Simulation summary

| crystal | space group | case | functional | remark | magnetic moment per atom [Bohr magnetons per atom] | expt. |
|---|---|---|---|---|---|---|
| chromium niobate | #65 | collinear AFM, moments changing sign from one (001) plane to the next | DFT-PBE | - | 0.0 | - |
| CdMn | #221 | - | PW91 | - | 0.0 | - |
| CuAlCo2 | #187 | - | DFT (LDA) | - | 0.4 | - |
| Ni2PtFe | #25 | +1.5% [100] uniaxial strain | LAK | - | 1.3 | - |
| Co3NaGe2 | #191 | - | DFT-PBE | - | 0.3 | - |
| PdPtFe2 | #65 | under an applied pressure of 6 GPa | DFT-r2SCAN | - | 1.7 | - |
| FeCuK2Br6 | #123 | - | AM05 | - | 0.4 | - |
| vanadium(III) bromide | - | nanosheet, biaxial in-plane strain ε = +1.5% | DFT-PBE | - | 0.5 | - |
| In2FeBa2O6 | #12 | - | PBE+U | - | 0.3 | - |
| PtFe | R-3m | - | DFT-r2SCAN | not the ground state | 0.0 | PtFe (L1_0, P4/mmm): saturation moment per atom = 1.7 μB (approximate value, magnetometry) |
| Sr2RuNbO6 | I4/m | -1.5% biaxial strain in the (001) plane, other dimensions held | rSCAN | - | 0.1 | - |
| VSe2 | P-3m1 | - | LDA (VWN) | not the ground state | 0.0 | - |
| WVSe2Te2 | #187 | - | DFT-PBE | - | 0.1 | - |
| NiCo3Fe4 | #65 | -1.5% biaxial strain in (001), no Poisson relaxation | WC | - | 2.0 | - |
| Co3Rh | P-6m2 | - | DFT-r2SCAN | - | 1.5 | - |
| Cu3Ni4Co3 | #156 | ε_biax = +1% in the (0001) plane | DFT-r2SCAN | - | 0.8 | - |